With DFT (LDA), we obtain for MgY₃N (magnesium yttrium nitride) (Pm3̄m, cubic) an average DOS within approximately ±0.2 eV of the Fermi level of 1.005 states/eV per atom, a shear modulus (VRH average) of 53.41 GPa, a Young's modulus (Voigt–Reuss–Hill average) of 131.9 GPa, an elastic stiffness c11 of 149.2 GPa, an elastic stiffness c12 of 49.59 GPa and an elastic stiffness c44 of 55.96 GPa.
Calculations on Au₂HgPbTe₄ (gold mercury lead telluride) (I4̄2m, tetragonal) with DFT (LDA) yield an average DOS within approximately ±0.2 eV of the Fermi level of 0.335 states/eV per atom.